| crystal | space group | case | theory | calculated band gap [eV] |
|---|---|---|---|---|
| ZrTiTe2 | P-6m2 | 1 + 1 superlattice | LDA | 0.00 |
| Au2LaSn2 | No. 129 | - | PBEsol | 0.00 |